* Ba₂Pd₆AlSb (R-3m, #166): PBEsol B0 83 GPa